| formula | symmetry | case | theory | remark | result |
|---|---|---|---|---|---|
| β-Ga2O3 | C2/m | S on O's site next to interstitial H, on the O site with 3 Ga neighbours at a mean 1.91 Å, net spin 1 μB at charge +2 and 0 μB at charge +1 | HSE | one charge is never the lowest (negative U); the pair isn't bound at some charges; from an extrapolated curve; such barriers missed their lab check, and real ones can be far lower | height of the crossing point above the initial-state minimum in the configuration coordinate diagram, electron capture at q = +2 0.83 eV |
| hexagonal GaN | - | gallium vacancy adjacent to beryllium substituting for gallium (V_Ga–Be_Ga), net spin 1 μB at charge +1 and 0 μB at charge 0, in a metastable form at charge 0 | r²SCAN | the same atoms are lower as another defect; a lower electronic state was found; such barriers missed their lab check, and real ones can be far lower | height of the crossing point above the initial-state minimum in the configuration coordinate diagram, electron capture at q = +1 0.21 eV; Marcus barrier for conduction-band electron capture by the +1 charge state 0.17 eV; non-radiative hole-capture barrier by Marcus theory, starting from charge state 0 0.17 eV |
| 3C-SiC | F-43m | W on Si's site, net spin 1 μB at charge +1 and 2 μB at charge 0 | DD-r²SCAN | such barriers missed their lab check, and real ones can be far lower | height of the crossing point above the initial-state minimum in the configuration coordinate diagram, electron capture at q = +1 0.19 eV; Marcus barrier for conduction-band electron capture by the +1 charge state 0.17 eV; classical barrier for hole capture at charge state 0 (configuration-coordinate diagram) 1.76 eV; non-radiative hole-capture barrier by Marcus theory, starting from charge state 0 1.75 eV |
| quartz (SiO2) | #154 | zirconium substituting for silicon adjacent to gallium substituting for silicon (Zr_Si–Ga_Si), net spin 1 μB at charge 0 and 0 μB at charge -1 | r²SCAN | the pair isn't bound at some charges; from an extrapolated curve; such barriers missed their lab check, and real ones can be far lower | height of the crossing point above the initial-state minimum in the configuration coordinate diagram, electron capture at q = 0 1.99 eV; classical barrier for hole capture at charge state -1 (configuration-coordinate diagram) 0.02 eV; non-radiative hole-capture barrier by Marcus theory, starting from charge state -1 0.00 eV |
| diamond cubic Si | #227 | silicon interstitial adjacent to a substitutional arsenic dopant (Si_i–As_Si), net spin 0 μB at charge +1 and 1 μB at charge 0 | HSE | it has rearranged away from the named sites; one vibration describes it poorly; such barriers missed their lab check, and real ones can be far lower | classical barrier for hole capture at charge state 0 (configuration-coordinate diagram) 0.05 eV; non-radiative hole-capture barrier by Marcus theory, starting from charge state 0 0.01 eV |
| theta-Al2O3 | #12 | oxygen vacancy (V_O), on the O site with 3 Al neighbours at a mean 1.83 Å, net spin 0 μB at charge +2 and 1 μB at charge +1 | DD-r²SCAN | one charge is never the lowest (negative U); one vibration describes it poorly; such barriers missed their lab check, and real ones can be far lower | height of the crossing point above the initial-state minimum in the configuration coordinate diagram, electron capture at q = +2 1.24 eV; Marcus barrier for conduction-band electron capture by the +2 charge state 0.21 eV; classical barrier for hole capture at charge state +1 (configuration-coordinate diagram) 1.14 eV; non-radiative hole-capture barrier by Marcus theory, starting from charge state +1 0.53 eV |
| anatase TiO2 | I41/amd | Ni on Ti's site, net spin 0 μB at charge 0 and 1 μB at charge -1 | DD-r²SCAN | the same atoms are lower as another defect; from an extrapolated curve; such barriers missed their lab check, and real ones can be far lower | height of the crossing point above the initial-state minimum in the configuration coordinate diagram, electron capture at q = 0 0.77 eV |
| baddeleyite-type HfO2 | - | oxygen vacancy adjacent to tungsten substituting for hafnium (V_O–W_Hf), on the O site with 3 Hf neighbours at a mean 2.08 Å, net spin 3 μB at charge -1 and 2 μB at charge -2 | HSE | the spin is unsure; the carrier changes its orbital on the way; from an extrapolated curve; such barriers missed their lab check, and real ones can be far lower | height of the crossing point above the initial-state minimum in the configuration coordinate diagram, electron capture at q = -1 0.01 eV |
| periclase (MgO) | - | mercury substituting for magnesium (Hg_Mg), net spin 1 μB at charge -1 and 0 μB at charge -2 | HSE | such barriers missed their lab check, and real ones can be far lower | height of the crossing point above the initial-state minimum in the configuration coordinate diagram, electron capture at q = -1 0.04 eV; Marcus barrier for conduction-band electron capture by the -1 charge state 0.04 eV |
| rutile SnO2 | - | manganese substituting for tin (Mn_Sn), net spin 3 μB at charge 0 and 4 μB at charge -1 | HSE | the carrier changes its orbital on the way; such barriers missed their lab check, and real ones can be far lower | height of the crossing point above the initial-state minimum in the configuration coordinate diagram, electron capture at q = 0 0.09 eV; Marcus barrier for conduction-band electron capture by the 0 charge state 0.08 eV; classical barrier for hole capture at charge state -1 (configuration-coordinate diagram) 0.47 eV; non-radiative hole-capture barrier by Marcus theory, starting from charge state -1 0.36 eV |
| zinc-blende ZnSe | F-43m | Ti on Zn's site, net spin 0 μB at charge +2 and 1 μB at charge +1 | HISS | such barriers missed their lab check, and real ones can be far lower | classical barrier for hole capture at charge state +1 (configuration-coordinate diagram) 0.09 eV; non-radiative hole-capture barrier by Marcus theory, starting from charge state +1 0.09 eV |
| ordered Hf0.5Zr0.5O2 | #7 | oxygen vacancy adjacent to silicon substituting for hafnium (V_O–Si_Hf), on the O site with 2 Hf + 1 Zr neighbours at a mean 2.11 Å, net spin 1 μB at charge +1 and 0 μB at charge 0, in a metastable form at charge +1 | HSE | it has rearranged away from the named sites; one charge is never the lowest (negative U); such barriers missed their lab check, and real ones can be far lower | height of the crossing point above the initial-state minimum in the configuration coordinate diagram, electron capture at q = +1 0.39 eV; Marcus barrier for conduction-band electron capture by the +1 charge state 0.35 eV |
| monoclinic ZrO2 | P21/c | Au on Zr's site, net spin 1 μB at charge 0 and 0 μB at charge -1 | DD-r²SCAN | one charge is never the lowest (negative U); such barriers missed their lab check, and real ones can be far lower | height of the crossing point above the initial-state minimum in the configuration coordinate diagram, electron capture at q = 0 1.59 eV; Marcus barrier for conduction-band electron capture by the 0 charge state 1.68 eV |
| hexagonal La2O3 | - | bismuth substituting for lanthanum (Bi_La), net spin 1 μB at charge -1 and 0 μB at charge -2 | DD-r²SCAN | one charge is never the lowest (negative U); the same atoms are lower as another defect; such barriers missed their lab check, and real ones can be far lower | height of the crossing point above the initial-state minimum in the configuration coordinate diagram, electron capture at q = -1 0.08 eV; Marcus barrier for conduction-band electron capture by the -1 charge state 0.08 eV |
| zinc-blende GaP | F-43m | Ni on Ga's site, net spin 2 μB at charge -1 and 1 μB at charge -2 | HISS | such barriers missed their lab check, and real ones can be far lower | height of the crossing point above the initial-state minimum in the configuration coordinate diagram, electron capture at q = -1 0.63 eV; Marcus barrier for conduction-band electron capture by the -1 charge state 0.41 eV |
| InGaZnO4 | #10 | oxygen–gallium divacancy (V_O–V_Ga), with its cations ordered, on the O site with 2 Ga + 2 Zn neighbours at a mean 1.99 Å, net spin 1 μB at charge +2 and 2 μB at charge +1, in a metastable form at charge +2 | DD-r²SCAN | may be a broken-symmetry spin state; one charge is never the lowest (negative U); the carrier's state changes on the way, so the curve is extrapolated; from an extrapolated curve; such barriers missed their lab check, and real ones can be far lower | height of the crossing point above the initial-state minimum in the configuration coordinate diagram, electron capture at q = +2 0.77 eV |
| bixbyite Y2O3 | - | bismuth substituting for yttrium (Bi_Y), on the Y site with 6 O neighbours at a mean 2.28 Å, net spin 0 μB at charge +2 and 1 μB at charge +1 | DD-r²SCAN | one charge is never the lowest (negative U); from an extrapolated curve; such barriers missed their lab check, and real ones can be far lower | height of the crossing point above the initial-state minimum in the configuration coordinate diagram, electron capture at q = +2 1.56 eV |
| w-AlN | - | phosphorus substituting for aluminum (P_Al), net spin 1 μB at charge +1 and 0 μB at charge 0, in a metastable form at charge 0 | DD-r²SCAN | one charge is never the lowest (negative U); one vibration describes it poorly; from an extrapolated curve; such barriers missed their lab check, and real ones can be far lower | classical barrier for hole capture at charge state 0 (configuration-coordinate diagram) 1.62 eV |
| β-Si3N4 | - | nitrogen vacancy adjacent to hafnium substituting for silicon (V_N–Hf_Si), on the N site with 3 Si neighbours at a mean 1.73 Å, net spin 1 μB at charge +2 and 0 μB at charge +1 | HISS | one charge is never the lowest (negative U); one vibration describes it poorly; such barriers missed their lab check, and real ones can be far lower | classical barrier for hole capture at charge state +1 (configuration-coordinate diagram) 0.16 eV; non-radiative hole-capture barrier by Marcus theory, starting from charge state +1 0.13 eV |
| bixbyite In2O3 | Ia-3 | N on O's site next to a vacancy of O, net spin 0 μB at charge +3 and 1 μB at charge +2, in a metastable form at charge +2 | DD-r²SCAN | one charge is never the lowest (negative U); the pair isn't bound at some charges; from an extrapolated curve; such barriers missed their lab check, and real ones can be far lower | height of the crossing point above the initial-state minimum in the configuration coordinate diagram, electron capture at q = +3 0.00 eV; Marcus barrier for conduction-band electron capture by the +3 charge state 0.00 eV |
| sinoite (Si2N2O) | - | chromium substituting for silicon (Cr_Si), net spin 2 μB at charge 0 and 3 μB at charge -1 | r²SCAN | from an extrapolated curve; such barriers missed their lab check, and real ones can be far lower | height of the crossing point above the initial-state minimum in the configuration coordinate diagram, electron capture at q = 0 0.61 eV; classical barrier for hole capture at charge state -1 (configuration-coordinate diagram) 1.07 eV |
| zinc-blende GaAs | #216 | platinum in an interstitial position (Pt_i), net spin 1 μB at charge +1 and 0 μB at charge 0 | HSE | such barriers missed their lab check, and real ones can be far lower | height of the crossing point above the initial-state minimum in the configuration coordinate diagram, electron capture at q = +1 2.09 eV |
| diamond-cubic Ge | - | oxygen in an interstitial position adjacent to a substitutional bismuth dopant (O_i–Bi_Ge), net spin 1 μB at charge 0 and 0 μB at charge -1 | DD-r²SCAN | one charge is never the lowest (negative U); the pair isn't bound at some charges; from an extrapolated curve; such barriers missed their lab check, and real ones can be far lower | classical barrier for hole capture at charge state -1 (configuration-coordinate diagram) 0.04 eV |
| zinc-blende SiGe | F-43m | C on Si's site next to interstitial H, an ordered alloy, net spin 0 μB at charge +1 and 1 μB at charge 0 | HSE | the same atoms are lower as another defect; such barriers missed their lab check, and real ones can be far lower | classical barrier for hole capture at charge state 0 (configuration-coordinate diagram) 0.00 eV; non-radiative hole-capture barrier by Marcus theory, starting from charge state 0 0.01 eV |
| tetragonal SrTiO3 | - | gold substituting for titanium (Au_Ti), net spin 1 μB at charge 0 and 0 μB at charge -1 | HSE | one charge is never the lowest (negative U); depends on the cell's size; may include a distortion of the host itself; such barriers missed their lab check, and real ones can be far lower | height of the crossing point above the initial-state minimum in the configuration coordinate diagram, electron capture at q = 0 0.03 eV; Marcus barrier for conduction-band electron capture by the 0 charge state 0.03 eV; classical barrier for hole capture at charge state -1 (configuration-coordinate diagram) 0.10 eV; non-radiative hole-capture barrier by Marcus theory, starting from charge state -1 0.07 eV |
| HfSiO4 | #141 | nitrogen substituting for oxygen (N_O), net spin 1 μB at charge +2 and 0 μB at charge +1, in a metastable form at charge +2 | HISS | one charge is never the lowest (negative U); the same atoms are lower as another defect; the spin is unsure; such barriers missed their lab check, and real ones can be far lower | classical barrier for hole capture at charge state +1 (configuration-coordinate diagram) 0.00 eV; non-radiative hole-capture barrier by Marcus theory, starting from charge state +1 0.00 eV |